Simulation summary

SiO2(101) surface (α-cristobalite) bearing 4.9 OH/nm² as single silanols, reaction O-Co(iPr-amd)* + H2 → O-CoH* + HiPr-amd (co-reactant's ligand exchange; following O-H* + Co(iPr-amd)2 → O-Co(iPr-amd)* + HiPr-amd; the grafted Co is bonded to one O and one OH of the surface; iPr-amd = N,N'-diisopropylacetamidinato), 1.63 nm² simulation cell by r2SCAN+rVV10 (remark: the reference surface isn't in its lowest form; the reference surface relaxed to a lower form) => Co-H bond length of the newly formed bond in the product 1.55 Å